Calculated properties

According to hybrid DFT (HSE06), Sn$_{4}$Cd$_{2}$Se$_{5}$Te (No. 156) (remark: doubtful: it includes the strain energy of another functional's geometry) has an enthalpy of formation of -0.42 eV/atom.

At the r2SCAN+D3(BJ) level, C4H9NO4Se (Pc) shows an enthalpy of formation of -0.62 eV/atom.

According to DFT (r2SCAN), PbTlBr$_{3}$ (No. 167) has an enthalpy of formation of -1.12 eV/atom.

At the MACE-MPA-0 (machine-learned potential) level, Cu$_{5}$Al (No. 10) shows an enthalpy of formation of -0.09 eV/atom.

According to DFT (PBEsol), VWRu2Ni4Si10 (C2) has an enthalpy of formation of -0.37 eV/atom.

According to DFT (PBEsol), Ta$_{5}$B$_{6}$ (No. 65) has an enthalpy of formation of -0.84 eV/atom.

According to MACE-MPA-0 (machine-learned potential), Ga$_{2}$In$_{3}$P$_{2}$As$_{3}$ (No. 8) has an enthalpy of formation of -0.28 eV/atom.

According to revTPSS, Cd4AsSe2I (Ama2) (remark: doubtful: it includes the strain energy of another functional's geometry) has an enthalpy of formation of -0.37 eV/atom.

At the DFT (PBEsol) level, GaNi$_{3}$ (No. 225) shows an enthalpy of formation of -0.27 eV/atom.

According to DFT (r2SCAN), InNiIrMg (No. 216) has an enthalpy of formation of -0.28 eV/atom.

According to LAK, Ta$_{3}$WSe$_{8}$ (No. 187) (remark: doubtful: it includes the strain energy of another functional's geometry) has an enthalpy of formation of -0.73 eV/atom.

At the PET-OMat-S (machine-learned potential) level, CSe$_{2}$ (No. 164) (remark: doubtful: it includes the strain energy of another functional's geometry) shows an enthalpy of formation of 1.32 eV/atom.